According to r2SCAN+rVV10, orthorhombic BiScSe3 (space group Pnma) has an atomic volume of 26.5 Å³/atom.

At the HSE06 level, rhombohedral LaYAl2O6 (space group R32) shows an atomic volume of 10.5 Å³/atom.

At the r²SCAN level, cubic NbReCl6 (space group Fm-3m) shows an atomic volume of 28.6 Å³/atom.

According to r2SCAN+rVV10, hexagonal BaTiSe3 (space group P63mc) has an atomic volume of 25.9 Å³/atom.

According to r2SCAN+U, Sr2MnInO5 (space group Ima2) has an atomic volume of 13.8 Å³/atom.

According to r2SCAN+U, monoclinic Li3Mn2(PO4)3 (space group P21/c) has an atomic volume of 11.1 Å³/atom.

According to r²SCAN, cubic CaCo2 (space group Fd-3m) has an atomic volume of 15.7 Å³/atom.

According to r²SCAN, triclinic U2TaWN6 (space group P-1) has an atomic volume of 11.9 Å³/atom.